Calculated properties

Crystal, Space group, Theory, Electronic DOS in a window of about ±0.4 eV centered on the Fermi energy [states/eV per atom]
intermetallic CaZnSn, Cmcm, r2SCAN-L, 0.231